Simulation summary

orthorhombic PtSi (Pnma), copper-for-silicon substitution (CuSi) / PBEsol (remark: not checked against measurements; the crystal distorts easily, so it may depend on the cell) / formation energy relative to the most stable Cu site in the extreme Pt-rich limit, where a native defect has zero formation energy: 0.00 eV / formation energy relative to the most stable Cu site in the extreme Si-rich limit, where a native defect has zero formation energy: 0.64 eV / E_f − E_f,min for Cu sites at mid-range chemical potentials: 0.00 eV
tetragonal Al3Nb (I4/mmm), copper-for-niobium substitution (CuNb), D022 structure / r2SCAN (remark: not checked against measurements) / formation energy relative to the most stable Cu site in the extreme Al-rich limit, where a native defect has zero formation energy: 0.00 eV / formation energy relative to the most stable Cu site in the extreme Nb-rich limit, where a native defect has zero formation energy: 3.13 eV / E_f − E_f,min for Cu sites at mid-range chemical potentials: 0.94 eV
hexagonal TaSi2 (P6222), copper-for-silicon substitution (CuSi) / r2SCAN (remark: not checked against measurements) / formation energy relative to the most stable Cu site in the extreme Ta-rich limit, where a native defect has zero formation energy: 0.00 eV / formation energy relative to the most stable Cu site in the extreme Si-rich limit, where a native defect has zero formation energy: 1.71 eV / E_f − E_f,min for Cu sites at mid-range chemical potentials: 0.00 eV
tetragonal MoSi2 (I4/mmm), copper-for-molybdenum substitution (CuMo) / RPBE (remark: not checked against measurements) / formation energy relative to the most stable Cu site in the extreme Mo-rich limit, where a native defect has zero formation energy: 5.15 eV / formation energy relative to the most stable Cu site in the extreme Si-rich limit, where a native defect has zero formation energy: 0.00 eV / E_f − E_f,min for Cu sites at mid-range chemical potentials: 1.14 eV